First-principles data

r²SCAN predicts that AgAlP2S6 (Fdd2, orthorhombic) has a bulk over shear modulus of 2.03, a longitudinal sound speed of 3.98 km/s, a transverse sound speed of 2.17 km/s, a mean sound speed of 2.42 km/s, a Debye temperature of 256 K and a minimum lattice thermal conductivity of 0.58 W/(m K). r²SCAN gives TiSiS (P4/nmm, tetragonal) (remark: metallic, and in good metals electrons carry most of the heat) a bulk over shear modulus of 1.39, a longitudinal sound speed of 8.18 km/s, a transverse sound speed of 4.96 km/s, a mean sound speed of 5.48 km/s, a Debye temperature of 663 K and a minimum lattice thermal conductivity of 1.7 W/(m K). r²SCAN+rVV10 gives Y8CuTe4Se3 (R-3m, rhombohedral) (remark: metallic, and in good metals electrons carry most of the heat) a bulk over shear modulus of 1.80, a longitudinal sound speed of 4.43 km/s, a transverse sound speed of 2.50 km/s, a mean sound speed of 2.78 km/s, a Debye temperature of 278 K and a minimum lattice thermal conductivity of 0.59 W/(m K). r²SCAN+rVV10 gives KHgSbS3 (C2/c, monoclinic) a bulk over shear modulus of 1.96, a longitudinal sound speed of 2.77 km/s, a transverse sound speed of 1.52 km/s, a mean sound speed of 1.70 km/s, a Debye temperature of 170 K and a minimum lattice thermal conductivity of 0.36 W/(m K). r²SCAN gives Ni8Pt (I4/mmm) (remark: metallic, and in good metals electrons carry most of the heat) a bulk over shear modulus of 2.16, a longitudinal sound speed of 5.74 km/s, a transverse sound speed of 3.07 km/s, a mean sound speed of 3.43 km/s, a Debye temperature of 457 K and a minimum lattice thermal conductivity of 1.3 W/(m K). r²SCAN gives Ca3Cu2Zn7 (R-3m, rhombohedral) (remark: metallic, and in good metals electrons carry most of the heat) a bulk over shear modulus of 2.06, a longitudinal sound speed of 4.45 km/s, a transverse sound speed of 2.42 km/s, a mean sound speed of 2.69 km/s, a Debye temperature of 307 K and a minimum lattice thermal conductivity of 0.76 W/(m K). r²SCAN gives ScFeRh2 (Fm-3m, cubic) (remark: metallic, and in good metals electrons carry most of the heat) a bulk over shear modulus of 2.34, a longitudinal sound speed of 5.67 km/s, a transverse sound speed of 2.96 km/s, a mean sound speed of 3.31 km/s, a Debye temperature of 401 K and a minimum lattice thermal conductivity of 1.1 W/(m K). r²SCAN predicts that ErCrB4 (Pbam) (remark: metallic, and in good metals electrons carry most of the heat) has a bulk over shear modulus of 0.97, a longitudinal sound speed of 8.15 km/s, a transverse sound speed of 5.37 km/s, a mean sound speed of 5.88 km/s, a Debye temperature of 823 K and a minimum lattice thermal conductivity of 2.3 W/(m K). r²SCAN+U predicts that Ca2MnO3(PO4) (Cm, monoclinic) has a bulk over shear modulus of 2.49, a longitudinal sound speed of 6.09 km/s, a transverse sound speed of 3.11 km/s, a mean sound speed of 3.49 km/s, a Debye temperature of 435 K and a minimum lattice thermal conductivity of 1.2 W/(m K). r²SCAN predicts that MgMnPdAu (F-43m, cubic) (remark: metallic, and in good metals electrons carry most of the heat) has a bulk over shear modulus of 3.18, a longitudinal sound speed of 4.06 km/s, a transverse sound speed of 1.91 km/s, a mean sound speed of 2.15 km/s, a Debye temperature of 253 K and a minimum lattice thermal conductivity of 0.69 W/(m K). r²SCAN+rVV10 predicts that BaZnSe2 (P42/m) has a bulk over shear modulus of 2.06, a longitudinal sound speed of 3.23 km/s, a transverse sound speed of 1.76 km/s, a mean sound speed of 1.96 km/s, a Debye temperature of 179 K and a minimum lattice thermal conductivity of 0.35 W/(m K). r²SCAN gives CaAgF6 (P-1, triclinic) a bulk over shear modulus of 2.22, a longitudinal sound speed of 4.22 km/s, a transverse sound speed of 2.24 km/s, a mean sound speed of 2.50 km/s, a Debye temperature of 310 K and a minimum lattice thermal conductivity of 0.84 W/(m K). r²SCAN gives Ba2B6O9(OH)4 (P21, monoclinic) a bulk over shear modulus of 1.58, a longitudinal sound speed of 5.78 km/s, a transverse sound speed of 3.39 km/s, a mean sound speed of 3.76 km/s, a Debye temperature of 520 K and a minimum lattice thermal conductivity of 1.5 W/(m K). r²SCAN gives YRh2Ga (R-3m, rhombohedral) (remark: metallic, and in good metals electrons carry most of the heat) a bulk over shear modulus of 2.49, a longitudinal sound speed of 5.19 km/s, a transverse sound speed of 2.65 km/s, a mean sound speed of 2.97 km/s, a Debye temperature of 343 K and a minimum lattice thermal conductivity of 0.88 W/(m K). r²SCAN gives Sr2MnPd3Sb4 (P-4m2, tetragonal) (remark: metallic, and in good metals electrons carry most of the heat) a bulk over shear modulus of 3.30, a longitudinal sound speed of 3.82 km/s, a transverse sound speed of 1.77 km/s, a mean sound speed of 2.00 km/s, a Debye temperature of 207 K and a minimum lattice thermal conductivity of 0.50 W/(m K). r²SCAN+rVV10 gives C20H12N2O4Pb (P-1) a bulk over shear modulus of 2.89, a longitudinal sound speed of 3.04 km/s, a transverse sound speed of 1.48 km/s, a mean sound speed of 1.66 km/s, a Debye temperature of 225 K and a minimum lattice thermal conductivity of 0.69 W/(m K). r²SCAN predicts that ordered Sr0.5Ca0.5AuIn2 (Amm2, orthorhombic) (remark: metallic, and in good metals electrons carry most of the heat) has a bulk over shear modulus of 1.85, a longitudinal sound speed of 3.49 km/s, a transverse sound speed of 1.95 km/s, a mean sound speed of 2.18 km/s, a Debye temperature of 223 K and a minimum lattice thermal conductivity of 0.49 W/(m K). r²SCAN predicts that Ca2RhCu (P21/m, monoclinic) (remark: metallic, and in good metals electrons carry most of the heat) has a bulk over shear modulus of 1.98, a longitudinal sound speed of 4.17 km/s, a transverse sound speed of 2.29 km/s, a mean sound speed of 2.56 km/s, a Debye temperature of 269 K and a minimum lattice thermal conductivity of 0.61 W/(m K). r²SCAN+rVV10 predicts that Ca2Co (C2/m, monoclinic) (remark: metallic, and in good metals electrons carry most of the heat) has a bulk over shear modulus of 1.67, a longitudinal sound speed of 3.77 km/s, a transverse sound speed of 2.17 km/s, a mean sound speed of 2.41 km/s, a Debye temperature of 232 K and a minimum lattice thermal conductivity of 0.47 W/(m K). r²SCAN gives Ca2MgPt7P3 (I-4m2, tetragonal) (remark: metallic, and in good metals electrons carry most of the heat) a bulk over shear modulus of 2.80, a longitudinal sound speed of 4.47 km/s, a transverse sound speed of 2.20 km/s, a mean sound speed of 2.47 km/s, a Debye temperature of 287 K and a minimum lattice thermal conductivity of 0.75 W/(m K). r²SCAN gives PdAu6Al (Amm2, orthorhombic) (remark: metallic, and in good metals electrons carry most of the heat) a bulk over shear modulus of 7.14, a longitudinal sound speed of 3.33 km/s, a transverse sound speed of 1.14 km/s, a mean sound speed of 1.30 km/s, a Debye temperature of 151 K and a minimum lattice thermal conductivity of 0.48 W/(m K). r²SCAN gives RhPd6Ag (P4/mmm, tetragonal) (remark: metallic, and in good metals electrons carry most of the heat) a bulk over shear modulus of 2.77, a longitudinal sound speed of 4.73 km/s, a transverse sound speed of 2.34 km/s, a mean sound speed of 2.62 km/s, a Debye temperature of 316 K and a minimum lattice thermal conductivity of 0.86 W/(m K). r²SCAN gives Sc5Ir4Pt (P4/mmm, tetragonal) (remark: metallic, and in good metals electrons carry most of the heat) a bulk over shear modulus of 2.41, a longitudinal sound speed of 4.79 km/s, a transverse sound speed of 2.48 km/s, a mean sound speed of 2.77 km/s, a Debye temperature of 322 K and a minimum lattice thermal conductivity of 0.83 W/(m K). r²SCAN predicts that Ca2Au2Pb (P4/mbm, tetragonal) (remark: metallic, and in good metals electrons carry most of the heat) has a bulk over shear modulus of 2.43, a longitudinal sound speed of 3.05 km/s, a transverse sound speed of 1.57 km/s, a mean sound speed of 1.76 km/s, a Debye temperature of 180 K and a minimum lattice thermal conductivity of 0.40 W/(m K).